Co2NiRhAg4Cu8 (P4mm, tetragonal) | r2SCAN | net moment: 0.23 μB/atom
HfZr2NbN4 (11-20) (P-6m2, hexagonal), d_slab = 7.7 Å | PBE | density of states within about 0.2 eV of the Fermi level: 0.591 states/eV per atom
VWN2 (100) (Imm2, orthorhombic), d_slab = 7.1 Å | PBE | work function: 4.49 eV
CsBiF6 (11-20) (R-3, rhombohedral), d_slab = 12.0 Å | PBEsol | electron affinity: 6.31 eV
NaYBi (100) (I4/mmm, tetragonal), d_slab = 4.8 Å | PBEsol (remark: doubtful: the gap is so narrow that the bands may be crossed or inverted) | calculated smallest direct gap: 0.125 eV
In3Ga2P4As (Cm, monoclinic), neutral arsenic-on-phosphorus antisite (site 3 of 4), 30-atom supercell, referenced to the pure elements | PBEsol (remark: doubtful) | defect formation energy: 0.17 eV
Ga4TeSe3 (P3m1), neutral Se vacancy (site 2 of 3), 32-atom cell, from the pure elements | PBE+D3(BJ) (remark: doubtful) | defect formation energy: 3.05 eV
NbMoAs2 (P-3m1, trigonal), neutral arsenic-on-niobium antisite (site 1 of 2), 32-atom supercell | PBEsol | density of states within about 0.4 eV of the Fermi level: 0.468 states/eV per atom